DFT results

NaInF4 in No. 13 | HSE06 | volume 14 Å³ per atom